DFT results

* monoclinic InGa2AlN2P2 (space group Pm): HSE06 ΔH_mix relative to Ga3AlN2P2 (Amm2) and In3AlN2P2 (Amm2) 15.72 meV per atom